Calculated properties

hexagonal WSi2, P_Si center, 1 out of 18
functional: PBEsol
ΔE_sub: 1.06 eV